At the r²SCAN level, the neutral v(Ag) defect in Cs4Ag2PBi [Amm2] (relative to the pure elements, supercell of 32 atoms) shows an energy of formation of 1.20 eV.
According to HSE, a neutral Hf-on-Co antisite in Hf5Co2Au [I4/mcm] (32-atom cell, from the pure elements) (remark: doubtful: it includes the strain energy of another functional's geometry) has an energy of formation of 1.95 eV.
At the HSE level, the neutral v(N) defect in BiSnTi4N2 [P-6m2] (relative to the pure elements, supercell of 32 atoms) (remark: doubtful: it includes the strain energy of another functional's geometry) shows an energy of formation of 4.37 eV.
At the GGA-PBEsol level, the neutral Cd(Hg) defect in HgCd2Se3 [P21] (relative to the pure elements, supercell of 24 atoms) shows an energy of formation of -0.74 eV.